[DFT-r2SCAN] silicon nitride (Si3N4) (space group P31c), α-Si3N4 prototype, [0001] shear on (11-20), all other stresses held at zero (remark: the indices depend on the axes' setting, which may be turned 180° about c from the usual one): distance between the Si-N neighbours that the load stretches most (at 17.5% shear strain) = 1.795 Å, distance between the Si-N neighbours that the load stretches most (at 21% shear strain) = 1.808 Å, distance between the Si-N neighbours that the load stretches most (at 24.5% shear strain) = 1.821 Å, distance between the Si-N neighbours that the load stretches most (at 28% shear strain) = 1.833 Å, distance between the Si-N neighbours that the load stretches most (at 29.8% shear strain) = 1.835 Å, distance between the Si-N neighbours that the load stretches most (at 30.6% shear strain) = 1.812 Å